Computed values

hafnium titanium sulfide (Hf₂TiS₆) in #164 (biaxial ε∥ = -0.8%, (0001) plane) was studied in PBE+D3(BJ), where its lattice constant a equals 3.502 Å, its lattice constant c equals 17.07 Å, its density equals 5.471 g/cm³, its mean distance to the nearest neighbour equals 2.491 Å, its shortest distance from Ti to its first shell of neighbours equals 2.442 Å and its longest distance from Ti to its first shell of neighbours equals 2.442 Å.
strontium zirconium titanium oxide (Sr₂ZrTiO₆) in #123 (P = 6 GPa) was studied in PET-MAD-S 1.6 (machine-learned potential), where its volume equals 12.7 Å³/atom.
hafnium niobium nitride (HfNbN₂) in #187 ([11-20] axis strained uniaxially by +1%) was studied in PBEsol (remark: without LO-TO splitting), where its top optical phonon equals 645 cm-1.
alpha-AlF3 in R-3c (+0.75% shear strain between [1-100] and [11-20]) was studied in optB88-vdW, where its energy relative to the unstrained cell equals 0.144 meV/atom and its shear stress equals 0.578 GPa.
AgInSn in P3m1 was studied in PBE, where its volume equals 24.1 Å³/atom.
Within PBE, Zr2NbN3 in P-3m1 (+3.6% biaxial strain in the (11-20) plane) is found to have a lattice constant a of 3.281 Å, a lattice constant c of 8.106 Å, a density of 7.199 g/cm³, a mean distance to the nearest neighbour of 2.273 Å, a shortest distance from Nb to its first shell of neighbours of 2.253 Å and a longest distance from Nb to its first shell of neighbours of 2.318 Å.
indium gallium phosphide (InGa₃P₄) in #160 ([1-100] axis strained uniaxially by +2.4%) was studied in LDA, where its volume equals 21.2 Å³/atom.
Within PET-OMAD-S (machine-learned potential), tungsten tantalum oxide (W₃TaO₈) in #10 is found to have a lowest optical phonon at the zone centre (negative if imaginary) of 88.91 cm⁻¹.
the Fe-Pt-Ni compound Fe₂PtNi₂ in #166 was studied in r2SCAN, where its net moment equals 1.50 μB/atom.
hafnium zirconium nitride (Hf₃ZrN₄) in #12 was studied in PBE, where its calculated band gap equals 0.00 eV.
molybdenum tin sulfide (Mo₂Sn₃S₁₀) in #12 ([010] axis strained uniaxially by +1.2%) was studied in rev-vdW-DF2, where its energy relative to the unstrained cell equals 1.063 meV/atom and its uniaxial stress, positive in tension equals 1.286 GPa.
Within PBEsol, magnesium zinc telluride (MgZnTe₂) in #156 (biaxial ε∥ = +3%, (11-20) plane) (remark: without LO-TO splitting) is found to have a top optical phonon of 248 cm-1.
Ga₃AsSb₂ in #119 (biaxial ε∥ = -3%, (001) plane) was studied in LAK, where its mean in-plane stress, positive in tension equals -2.965 GPa.
Within MS2, strontium titanium tin sulfide (SrTi₂SnS₆) in #123 (P = 4 GPa) is found to have a calculated band gap of 0.00 eV.
Within PBEsol, Ni₄SiGe₃ in #6 (biaxial ε∥ = +1%, (100) plane) is found to have a lattice constant a of 5.236 Å, a lattice constant b of 3.433 Å, a lattice constant c of 5.757 Å, a density of 7.716 g/cm³, a mean distance to the nearest neighbour of 2.313 Å and a shortest distance from Ge to its first shell of neighbours of 2.323 Å.
GaBNP in #187 was studied in optB88-vdW, where its calculated smallest direct gap equals 0.962 eV.
Within r2SCAN, Pb3Hg2Se5 in C2/m is found to have a density of 8.672 g/cm³, a mean distance to the nearest neighbour of 2.927 Å, a lattice constant a of 13.95 Å, a lattice constant b of 4.231 Å, a lattice constant c of 10.41 Å and a β of the conventional cell of 118.0 °.
MnP-type PdGe in #62 (biaxial ε∥ = +2%, (010) plane) was studied in PBEsol, where its longest distance from Pd to its first shell of neighbours equals 3.009 Å and its strain normal to the (010) plane equals -3.467 %.
calcium manganese oxide (Ca₂Mn₂O₅) in #55 was studied in LDA (remark: not the ground state; doubtful: it includes the strain energy of another functional's geometry), where its energy of formation equals -2.71 eV/atom.
tin zinc oxide (Sn₃ZnO₄) in #12 was studied in LDA, where its calculated band gap equals 0.41 eV.
tin silicide (SnSi₇) in #156 (biaxial ε∥ = +1%, (0001) plane) was studied in GFN1-xTB (tight binding), where its volume equals 23.4 Å³/atom.
Within GW (G₀W₀@PBE), rubidium tantalum niobium oxide (Rb₂TaNbO₆) in #25 is found to have a calculated smallest direct gap of 3.869 eV.
Within PBEsol, zirconium tin selenide (ZrSnSe₄) in #65 (P = 4.5 GPa) is found to have a volume of 25.0 Å³/atom.
Within LDA, NiMnCl₂I₂ in #8 is found to have a net moment of 1.12 μB/atom.
Within PBEsol, GeSi₂C₂Sn in #44 ([010] axis strained uniaxially by -0.5%) is found to have a lattice constant a of 3.112 Å, a lattice constant b of 11.35 Å, a lattice constant c of 4.987 Å, a density of 5.121 g/cm³, a mean distance to the nearest neighbour of 2.040 Å and a shortest distance from Ge to its first shell of neighbours of 2.442 Å.
the Co-Ni-Cu compound Co₂Ni₃Cu₃ in #99 (biaxial ε∥ = +1%, (110) plane) was studied in PBEsol, where its volume equals 10.8 Å³/atom.
Within PBEsol, GaB2N3 in Imm2 (+0.8% biaxial strain in the (001) plane) (remark: without LO-TO splitting) is found to have a top optical phonon of 942 cm-1.
rocksalt ScN (ε = +1.5% along [001], all other strain components zero) was studied in optB88-vdW, where its density of states within about 0.2 eV of the Fermi level equals 0.018 states/eV per atom, its energy relative to the unstrained cell equals 2.936 meV/atom and its uniaxial stress, positive in tension equals 5.344 GPa.
Within r2SCAN, Mn3Fe2O6 in P1 is found to have a net moment of 0.00 μB/atom.
Within PBE, B2 CoAl in Pm-3m is found to have a density of states within about 0.2 eV of the Fermi level of 0.448 states/eV per atom, a mean Fermi velocity of 3.079 10⁵ m/s, a shear modulus (Hill average) of 109.5 GPa, a Young's modulus (Hill average) of 272.9 GPa, an elastic constant C11 of 279.8 GPa and an elastic constant C12 of 129.3 GPa. In the lab, it shows a Young's modulus of 300 GPa (B2, 250 K).
Within rev-vdW-DF2, magnesium tin oxide (MgSnO₂) in #99 is found to have a density of 4.046 g/cm³, a mean distance to the nearest neighbour of 2.056 Å, a lattice constant a of 3.868 Å, a lattice constant c of 4.800 Å and a mean distance from the Mg site to its 4 nearest neighbours of 2.000 Å.
Within PBE, In in #229 is found to have a density of states within about 0.2 eV of the Fermi level of 0.484 states/eV per atom, a mean Fermi velocity of 14.21 10⁵ m/s, an elastic constant C11 of 33.53 GPa, an elastic constant C12 of 34.18 GPa and an elastic constant C44 of 9.44 GPa.